First-principles data

With r2SCAN meta-GGA, we obtain for one impact of a neutral 6.8 eV Xe atom on bare Pt(111) (incident at 30° from the normal, on a line that passes 0.61 Å from Pt at the top and 0.42 Å from Pt 2.3 Å below the top, slab at 0 K, at the moment of the greatest force on the projectile) (remark: not checked against measurements; one trajectory, not a mean) an E_pot relative to the resting slab plus the isolated projectile of 4.39 eV.
With RPBE on r2SCAN geometries, we obtain for one impact of a neutral 8 eV He atom on bare W(100) (incident along the normal, on a line that passes 1.08 Å from W at the top and 1.44 Å from W 1.5 Å below the top, slab at 0 K, at the moment of the greatest force on the projectile) (remark: not checked against measurements; one trajectory, not a mean) an E_pot relative to the resting slab plus the isolated projectile of 4.83 eV.
Calculations on one impact of a neutral 5 eV H atom on chlorine-terminated silicon (100) in the 2×1 reconstruction (one Cl at each end of every dimer) (incident along the normal, on a line that passes 1.91 Å from Si 1.2 Å below the top and 0.14 Å from Si 2.5 Å below the top, slab at 0 K, at the moment of the greatest force on the projectile) with PBEsol on r2SCAN geometries (remark: not checked against measurements; one trajectory, not a mean) yield an E_pot relative to the resting slab plus the isolated projectile of 4.59 eV.
With r2SCAN+rVV10 on r2SCAN geometries, we obtain for one impact of a neutral 15 eV Ar atom on bare monoclinic HfO2(-111) (incident along the normal, aimed at a point 0.1 Å from the highest atom, which is O, on a line that passes 0.10 Å from O at the top and 1.82 Å from Hf 0.9 Å below the top, slab at 0 K, at the moment of the greatest force on the projectile) (remark: not checked against measurements; one trajectory, not a mean) an E_pot relative to the resting slab plus the isolated projectile of 6.47 eV.